Computed values

According to r2SCAN meta-GGA, Cu₅Ga in P6̄2m, No. 189 has a magnetic moment per atom of 0.00 μ_B/atom.

According to r2SCAN meta-GGA, NbRh in P4/mmm, No. 123 has a magnetic moment per atom of 0.00 μ_B/atom.

At the DFT (PBEsol) level, lithium metasilicate in Aem2, No. 39 shows a magnetic moment per atom of 0.00 μ_B/atom.

At the r2SCAN meta-GGA level, BaPdAl in P63/mmc shows a magnetic moment per atom of 0.11 μ_B/atom.

According to r²SCAN+D4, cadmium chloride in R3̄m, No. 166 has a magnetic moment per atom of 0.00 μ_B/atom.

At the r²SCAN+rVV10 level, BaTh₄N₅ in P4/nmm, No. 129 shows a magnetic moment per atom of 0.00 μ_B/atom.

At the r²SCAN+rVV10 level, Ba₂La₂CuGa₃ in Pmm2, No. 25 shows a magnetic moment per atom of 0.00 μ_B/atom.

At the r²SCAN+rVV10 level, TiHg in P4/nmm, No. 129 shows a magnetic moment per atom of 0.00 μ_B/atom.